PET-OMat-S (machine-learned potential) gives Mo4FeS8 (F-43m) a bulk modulus B of 88 GPa.